Simulation summary

Formula	Symmetry	Functional	Remark	Formation energy referenced to the R3 phases of Al<sub>7</sub>P<sub>4</sub>Sb<sub>3</sub> and Al<sub>7</sub>P<sub>4</sub>As<sub>3</sub> [meV atom⁻¹]
Al<sub>7</sub>P<sub>4</sub>SbAs<sub>2</sub>	P1	HSE06	doubtful: it includes the strain energy of another functional's geometry	5.652